Computed values

HSE06 hybrid DFT run on monoclinic ZrO2 in P21/c, C on O's site next to Si on Zr's site, charge +1, spin 1/2, on the O site with 4 Zr at a mean 2.21 Å, about C1 symmetry, nucleus: O with 1 C at 1.43 Å and 3 Zr at 2.14 to 2.41 Å, 1.43 Å from the atom with the most spin (remark: this charge is never the stable one) finished: oxygen-17 hyperfine interaction tensor eigenvalue closest to zero = 4.41 MHz, ¹⁷O principal hyperfine coupling constant (middle by magnitude) = 6.81 MHz, principal component of A(¹⁷O) with the largest absolute value = -53.5 MHz, core correction A1c to the ¹⁷O Fermi-contact hyperfine coupling = 15.3 MHz
HSE06 hybrid DFT run on α-Al₂O₃ in R3̄c, F–Ga defect pair (F_O–Ga_Al), charge 0, spin 1/2, about C1 symmetry, nucleus: O with 3 Al at 1.81 to 1.93 Å and 1 Ga at 2.25 Å, 2.25 Å from the atom with the most spin (remark: this charge is never the stable one) finished: oxygen-17 hyperfine interaction tensor eigenvalue closest to zero = -66.8 MHz, ¹⁷O principal hyperfine coupling constant (middle by magnitude) = -67.0 MHz, principal component of A(¹⁷O) with the largest absolute value = -94.8 MHz, core correction A1c to the ¹⁷O Fermi-contact hyperfine coupling = 6.39 MHz
HSE06 hybrid DFT run on wurtzite OZn, Pt incorporated on the Zn sublattice, charge -1, spin 1/2, about Cs symmetry, nucleus: O with 4 Zn at 1.96 to 1.99 Å, 3.09 Å from the atom with the most spin finished: oxygen-17 hyperfine interaction tensor eigenvalue closest to zero = -40.5 MHz, ¹⁷O principal hyperfine coupling constant (middle by magnitude) = -40.6 MHz, principal component of A(¹⁷O) with the largest absolute value = -60.8 MHz, core correction A1c to the ¹⁷O Fermi-contact hyperfine coupling = 4.98 MHz
HSE06 hybrid DFT run on α-quartz GeO2 in P3121, Al on Ge's site, charge +1, spin 1, about C2 symmetry, nucleus: O with 1 Al at 1.84 Å and 1 Ge at 1.86 Å, with the most spin, mean of 2 alike finished: oxygen-17 hyperfine interaction tensor eigenvalue closest to zero = 38.3 MHz, ¹⁷O principal hyperfine coupling constant (middle by magnitude) = 40.3 MHz, principal component of A(¹⁷O) with the largest absolute value = -154 MHz, core correction A1c to the ¹⁷O Fermi-contact hyperfine coupling = 54.5 MHz
HSE06 hybrid DFT run on beta-Ga₂O₃ in C2/m, Te incorporated on the O sublattice, charge +1, spin 1/2, on the O site with 3 Ga at a mean 1.91 Å, about Cs symmetry, nucleus: O with 3 Ga at 1.85 to 1.94 Å, 3.26 Å from the atom with the most spin, mean of 2 alike (remark: this charge is never the stable one) finished: oxygen-17 hyperfine interaction tensor eigenvalue closest to zero = -13.1 MHz, ¹⁷O principal hyperfine coupling constant (middle by magnitude) = -13.2 MHz, principal component of A(¹⁷O) with the largest absolute value = -25.9 MHz, core correction A1c to the ¹⁷O Fermi-contact hyperfine coupling = 3.16 MHz
HSE06 hybrid DFT run on ferroelectric orthorhombic HfO₂, Ti–Zr defect pair (Ti_Hf–Zr_Hf), charge -1, spin 1/2, about C1 symmetry, nucleus: O with 1 Ti at 2.03 Å, 1 Hf at 2.11 Å and 1 Zr at 2.11 Å, 2.03 Å from the atom with the most spin (remark: the electron may be partly the host's own) finished: oxygen-17 hyperfine interaction tensor eigenvalue closest to zero = 0.54 MHz, ¹⁷O principal hyperfine coupling constant (middle by magnitude) = 5.11 MHz, principal component of A(¹⁷O) with the largest absolute value = 5.79 MHz, core correction A1c to the ¹⁷O Fermi-contact hyperfine coupling = -0.28 MHz
HSE06 hybrid DFT run on bixbyite In₂O₃ in Ia3̄, Mo–N defect pair (Mo_In–N_O), charge +1, spin 1/2, on the In site with 6 O at a mean 2.19 Å, about C1 symmetry, nucleus: O with 1 Mo at 2.00 Å and 3 In at 2.27 Å, 2.0 Å from the atom with the most spin finished: oxygen-17 hyperfine interaction tensor eigenvalue closest to zero = 2.91 MHz, ¹⁷O principal hyperfine coupling constant (middle by magnitude) = 4.02 MHz, principal component of A(¹⁷O) with the largest absolute value = -14.8 MHz, core correction A1c to the ¹⁷O Fermi-contact hyperfine coupling = 3.69 MHz
HSE06 hybrid DFT run on hafnon (HfO₄Si), B–H defect pair (B_Si–Hᵢ), charge +1, spin 1/2, about C1 symmetry, nucleus: O with 1 B at 1.42 Å and 2 Hf at 2.15 to 2.22 Å, 2.49 Å from the atom with the most spin finished: oxygen-17 hyperfine interaction tensor eigenvalue closest to zero = 2.95 MHz, ¹⁷O principal hyperfine coupling constant (middle by magnitude) = 3.36 MHz, principal component of A(¹⁷O) with the largest absolute value = -18.5 MHz, core correction A1c to the ¹⁷O Fermi-contact hyperfine coupling = 5.76 MHz
HSE06 hybrid DFT run on HfZrO4 in Pc, Zn on Hf's site, polar orthorhombic phase, Hf and Zr in alternate (001) planes, charge -1, spin 1/2, about C1 symmetry, nucleus: O with 2 Hf at 2.02 to 2.22 Å and 1 Zr at 2.17 Å, 2.59 Å from the atom with the most spin (remark: this charge is never the stable one) finished: oxygen-17 hyperfine interaction tensor eigenvalue closest to zero = -1.28 MHz, ¹⁷O principal hyperfine coupling constant (middle by magnitude) = -1.53 MHz, principal component of A(¹⁷O) with the largest absolute value = -39.5 MHz, core correction A1c to the ¹⁷O Fermi-contact hyperfine coupling = 10.7 MHz
HSE06 hybrid DFT run on cubic O₃Y₂, N–vacancy defect pair (N_O–V_O), charge 0, spin 1/2, about C1 symmetry, nucleus: O with 4 Y at 2.23 to 2.30 Å, 2.23 Å from the atom with the most spin finished: oxygen-17 hyperfine interaction tensor eigenvalue closest to zero = -6.20 MHz, ¹⁷O principal hyperfine coupling constant (middle by magnitude) = -6.24 MHz, principal component of A(¹⁷O) with the largest absolute value = -10.9 MHz, core correction A1c to the ¹⁷O Fermi-contact hyperfine coupling = 1.13 MHz
HSE06 hybrid DFT run on A-La₂O₃, Sb incorporated on the La sublattice, charge -1, spin 1/2, about Cs symmetry, nucleus: O with 1 Sb at 2.04 Å and 3 La at 2.44 to 2.46 Å, 2.04 Å from the atom with the most spin (remark: this charge is never the stable one) finished: oxygen-17 hyperfine interaction tensor eigenvalue closest to zero = -0.96 MHz, ¹⁷O principal hyperfine coupling constant (middle by magnitude) = -1.68 MHz, principal component of A(¹⁷O) with the largest absolute value = -22.1 MHz, core correction A1c to the ¹⁷O Fermi-contact hyperfine coupling = 5.13 MHz
HSE06 hybrid DFT run on α-quartz SiO2 in P3221, interstitial Ir, charge 0, spin 1/2, about C1 symmetry, nucleus: O with 2 Si at 1.61 to 1.63 Å, 2.71 Å from the atom with the most spin finished: oxygen-17 hyperfine interaction tensor eigenvalue closest to zero = -39.6 MHz, ¹⁷O principal hyperfine coupling constant (middle by magnitude) = -39.7 MHz, principal component of A(¹⁷O) with the largest absolute value = -55.9 MHz, core correction A1c to the ¹⁷O Fermi-contact hyperfine coupling = 3.47 MHz